Simulation summary

monoclinic As<sub>2</sub>In<sub>5</sub>PSb<sub>2</sub> [Cm, No. 8], (010) biaxial strain, ε = -2.4% | PBEsol | distance from As to its farthest first-shell neighbor: 2.649 Å | strain component in the direction normal to (010): 1.890 %
orthorhombic Mo<sub>3</sub>Te<sub>8</sub>W [Imm2, No. 44], (010) biaxial strain, ε = -1% | rev-vdW-DF2 (remark: doubtful) | m<sub>e</sub>*: 0.45 mₑ